1. cobalt gallium germanide (Co4Ga3Ge) in R3: r2SCAN formation energy -0.12 eV/atom
2. titanium tantalum carbide (Ti2TaC2) in C2/m: PBE volume 12.4 Å³/atom
3. NiV(BO3)2 in R-3: r2SCAN+U density 4.31 g/cm³
4. intermetallic Ca4La3Au3 in P63mc: r2SCAN net magnetic moment 0.00 μB/atom